DFT-r2SCAN predicts that an O atom (bonded to 1 In and 2 Zn; to 1 In, 1 Ga and 2 Zn without the defect; 3.49 Å from the defect) at interstitial H (charge +1; as a hydroxyl; nearest metals Ga at 2.4 Å, Zn at 2.6 Å, Ga at 2.6 Å, Ga at 3.1 Å and Zn at 3.1 Å) in InGaZnO4 with an amorphous structure (remark: not checked against measurements; a learned potential made the glass; without the cell's charged background, about 0.2 eV higher per unit of positive charge; with the core hole its sign may differ) has a ΔEB(O 1s, initial state) with respect to the pristine-film O average of -0.24 eV and an initial-state O 1s core-level shift (CLS) from the same atom's binding energy in the pristine structure of -0.15 eV.
optB88-vdW//rev-vdW-DF2 predicts that the reaction NH3* + Br* → NH2* + HBr* on Si-terminated NbSi2(10-12) (remark: the same calculation in rev-vdW-DF2 missed its lab check) has a barrier height from the separately adsorbed reactants of 1.36 eV.
rev-vdW-DF2 predicts that cyclo[CCCHCHCHCH]_ad → CCHCHCHCHC_ad on the (111) surface of Rh (remark: this method missed its lab check; the barrier may be too low, as DFT didn't follow the whole path) has an activation energy from the adsorbed reactant of 0.77 eV.
B2GP-PLYP-D3(BJ)//ωB97X-D3(BJ) gives the O-loss channel forming SF3⁻ in DEA to gaseous SOF3 (remark: not checked against measurements) a thermodynamic energy threshold E_thr at 0 K of 0.97 eV.
scalar-relativistic ωB97M-V gives an isolated pair of neutral Cr and Bi atoms (lowest electronic state found, head-on collision, by centre-of-mass energy) (remark: not checked against measurements) a minimum internuclear distance at a collision energy of 300 eV of 0.904 Å, a minimum internuclear distance at a collision energy of 1000 eV of 0.660 Å and a minimum internuclear distance at a collision energy of 3000 eV of 0.4754 Å.
ωB97M-V//ωB97X-D3(BJ) gives the product complex of the gas-phase protolysis Hf(N(CH3)2)4 + HCl → Hf(N(CH3)2)3Cl + HN(CH3)2 (singlet) (remark: not checked against measurements) an enthalpy minus the summed enthalpies of the isolated reactants, all at 298 K of -185.2 kJ/mol.
harmonic transition-state theory on RPBE//rev-vdW-DF2 gives the reaction Co(Me-amd)* → Co* + Me-amd* on Al/Co-terminated CoAl(110) (Me-amd: N,N'-dimethylacetamidinate) (remark: may include the slab's own magnetism; the program warned about an electronic state) a log10 kf(200 °C) in s⁻¹ of 11.5, a log10 kf(300 °C) in s⁻¹ of 11.8, a log10 kf(400 °C) in s⁻¹ of 12.0 and a log10 of the reverse reaction rate per site in s⁻¹ at unit coverages and 300 °C of 8.0.
HSE06-D3(BJ)//r2SCAN+rVV10 predicts that the etch step (*Si)GeH2(OH) + H2O(g) → *SiH + GeH2(OH)2(g) (H2O breaking the last Ge-Si back bond) on (111)-oriented silicon in which every top surface atom carries one H atom (periodic slab with a lateral area of 1.15 nm²) (remark: its k-points omit Γ, so the gap may be too wide; the reference surface relaxed to a lower form) has a vacuum-referenced energy of the slab's lowest unoccupied state after reaction and desorption of any volatile product of -3.42 eV.
ωB97M-V//PBE0-D3(BJ) gives the gas-phase reaction InH2(NH2) → InH(NH2) + H (remark: not checked against measurements) a bond dissociation energy at 298 K (as an enthalpy) of 306.7 kJ/mol, a Gibbs free energy change of the reaction at 298 K and 1 bar of 272 kJ/mol, a Gibbs free energy change of the reaction at 500 K and 1 bar of 248 kJ/mol and a Gibbs free energy change of the reaction at 700 K and 1 bar of 223 kJ/mol.
DFT-r2SCAN gives O trapped at a vacancy of Al in RhAl (Pm-3m) (O next to 4 Al and 1 Rh, one Rh atom moved from its own site to a site of Al) an O LVM energy (lowest of 3 modes, fixed host) of 32 meV, an intermediate ħω of the three localized O modes in a rigid host lattice of 42 meV and an energy of the highest of the three local vibrational modes of O in a frozen host lattice of 56 meV.
DFT-HSE06 predicts that a Ge dangling bond (backed by three O) with added F near the interface of nitrided GeO2 on Ge(001) (z = 5.1 Å into amorphous GeO2, with z = 0 at interface 1) (remark: one site in one model; the site was built around H, so may be tight; a lower structure may be missing; not checked against measurements) has a binding energy (positive if bound) relative to interstitial F 5.2 Å into the amorphous GeO2 (Fermi level at the CBM of Ge) of 0.89 eV.
DFT-r2SCAN predicts that the 11 non-hydroxyl O atoms (those within 4 Å of the defect) at interstitial H (charge +1; as a hydroxyl; nearest metals Ga at 2.5 Å, Zn at 2.6 Å, Zn at 2.6 Å, Zn at 2.7 Å and Zn at 2.7 Å) in non-crystalline In–Ga–Zn oxide with [In]:[Ga]:[Zn] = 1:3:2 (remark: not checked against measurements; a learned potential made the glass; without the cell's charged background, about 0.2 eV higher per unit of positive charge) has a mean O 1s ΔBE (initial state, same atoms, defective minus defect-free) of 0.14 eV.
r2SCAN+rVV10 gives Pca2₁ HfO2 with Y on 3.12% and Nb on 3.12% of the cation sites (fully relaxed at zero stress, one Hf30YNbO64 special quasirandom structure, uniform switching path that exchanges the polar and spacer layers) (remark: not checked against measurements) an energy offset of the reversed-polarization state from the starting state, without dopant migration of 0.4 meV per formula unit and a spontaneous polarization Ps (half the switched charge along c) of 53.7 μC/cm2.
ωB97M-V//ωB97X-D3(BJ) gives the gas-phase ion-pair dissociation e⁻ + BHFCl → BHCl⁺ + F⁻ + e⁻ (remark: not checked against measurements) a thermodynamic energy threshold E_thr at 0 K of 11.37 eV.
optB88-vdW//r2SCAN+rVV10 predicts that the reaction OH* + FC6H4NH2 → C6H5FN* + H2O on amorphous SiO2 with 4.1×10¹⁴ OH/cm² (lateral cell area: 1.45 nm²) (remark: r2SCAN+rVV10 missed its lab check on barriers; one patch of a glass that a learned potential made; the slab has a lower form) has a barrier height measured from the adsorbed state of 1.69 eV and a transition-state level, with the zero of energy at the separated reactants of 0.35 eV.
HSE06 on r2SCAN geometries gives one additional Al atom in a densified amorphous SiO2 network (charge state +3, EF at midgap, averaged over the lowest-energy site of each cell) (remark: not checked against measurements; the glass is a bond-switching model) a formation energy with μ_Al set to the energy of an isolated Al atom of -0.96 eV.